Calculations on CaF$_{2}$ on Si(111) with Ga incorporated on Si sites at the interface (1.95 x 10^14 cm^-2) with r2SCAN (remark: a nearly equal site gives another shift; includes band bending; an idealized interface; this method failed its lab check) yield an upward shift of the CaF$_{2}$ band edges relative to silicon caused by the dopant of 0.45 eV.

Calculations on BaZnO$_{2}$(10$\bar{1}$0) (P3$_{1}$21)/RbHoS$_{2}$(0001) (R$\bar{3}$m) with r2SCAN+rVV10 yield a work per unit area to separate the interface into two free surfaces of 0.74 J/m2, a shortest interfacial contact distance of 2.43 Å and an interfacial dipole energy of 3.15 eV.

With r2SCAN+rVV10 with HSE06 band edges, we obtain for IrSi(010) (Pnma) on top of ZnSe(110) (F$\bar{4}$3m) (remark: this method failed a lab check: a barrier's change between two metals on one substrate) an electron barrier height of 0.87 eV and a hole barrier height of 1.47 eV.

With r2SCAN, we obtain for AgOs on amorphous HfSiO4 (remark: a learned potential made the glass) a vacuum work function of the separated metal slab of 4.041 eV and an unrelaxed work of adhesion of 0.399 J/m2.

Calculations on crystalline Ti/a-Al$_{2}$O$_{3}$, interfacial oxygen 7 nm⁻² with r2SCAN with HSE06 band edges (remark: a learned potential made the glass; doubtful) yield a hole barrier height of 4.873 eV.

With r2SCAN+rVV10 with HSE06 band edges, we obtain for Sb(0001) in contact with corundum-type Al$_{2}$O$_{3}$(01$\bar{1}$2) an electron barrier height of 4.83 eV.

Calculations on Si$_{3}$N$_{4}$(10$\bar{1}$0) (P31c)/Ba$_{3}$As$_{2}$O$_{8}$(01$\bar{1}$2) (R$\bar{3}$m) with r2SCAN+rVV10 yield a work per unit area to separate the interface into two free surfaces of 2.06 J/m2, a shortest interfacial contact distance of 1.66 Å and an interfacial dipole energy of 1.77 eV.

With r2SCAN with HSE06 band edges, we obtain for crystalline WZrC$_{2}$/a-ZrO$_{2}$, interfacial oxygen 4.5 nm⁻² (remark: a learned potential made the glass; doubtful) a hole barrier height of 3.958 eV.

Calculations on BiCu/a-ZrO$_{2}$ with r2SCAN (remark: a learned potential made the glass; this method failed a lab check: effective work function on HfO₂) yield an effective work function of 4.399 eV.

Calculations on OsRu/a-HfSiO$_{4}$ with r2SCAN with HSE06 band edges (remark: a learned potential made the glass; doubtful) yield a hole barrier height of 4.123 eV.

Calculations on Ag(111) in contact with LaScO$_{3}$(001) with r2SCAN+rVV10 yield a separation between the metal and substrate slabs of 2.26 Å.

Calculations on MgS0.375Te0.625/Zn0.9375Cd0.0625Te on ZnTe(001) with HSE06 with spin–orbit coupling yield a conduction band step from the first layer to the second layer of -0.024 eV, a valence band step from the second layer to the first layer of -0.801 eV, a calculated energy gap of the first layer of 2.740 eV and a calculated energy gap of the second layer of 1.915 eV.